Computed values

1. monoclinic VTe3 (P21/m): r2SCAN+rVV10 volume per atom 27.7 Å³ per atom
2. monoclinic AgSbTeSe (Cm): r2SCAN+rVV10 occupied Te 5s band center relative to the Fermi level -11.66 eV, tellurium 5p occupation number per atom 4.3, occupied Te 5p band center relative to the Fermi level -3.29 eV, selenium 4p occupation number per atom 4.7, occupied Se 4p band center relative to the Fermi level -2.84 eV
3. triclinic Fe3(SO4)2(OH)5·2H2O (P1): r2SCAN+U+rVV10 bulk modulus B 49 GPa
4. orthorhombic LaRu2CP (Cmcm): r²SCAN (remark: metallic, and in good metals electrons carry most of the heat) B/G 2.31, longitudinal elastic wave velocity (vl) 5.93 km/s, transverse speed of sound 3.11 km/s, vm 3.48 km/s, Debye temperature 414 K, amorphous limit of the lattice thermal conductivity 1.1 W/(m K)